Ta6C5 [C2/m, no. 12] / r2SCAN meta-GGA / net spin moment 0.00 μB per atom
Pt2SnVSe6 [Pnnm] / r²SCAN+rVV10 / crystallographic density Dx 7.96 g/cm3 / formation energy ΔEcp relative to the most competing phases 56 meV/atom / energy of cohesion 4.26 eV atom⁻¹ / DOS at the Fermi level 0.21 per eV per atom
Co2Te3 [C2/m, no. 12] / r²SCAN+rVV10 / V/N 20.6 Å^3/atom
GaCaSb2 [P2_1/c, no. 14] / r2SCAN meta-GGA / formation energy from the elements -0.47 eV atom⁻¹
VCo3Be2 [Cmmm] / r2SCAN meta-GGA / V/N 9.7 Å^3/atom
MoTaRhO7 [P2_1/c, no. 14] / r²SCAN+rVV10 / net spin moment 0.00 μB per atom
MoAl2Se4 [C2/m, no. 12] / r²SCAN+rVV10 / formation energy from the elements -0.66 eV atom⁻¹
VNbO4F2 [P1, no. 1] / r²SCAN+rVV10 / crystallographic density Dx 4.11 g/cm3 / formation energy ΔEcp relative to the most competing phases 18 meV/atom / energy of cohesion 5.99 eV atom⁻¹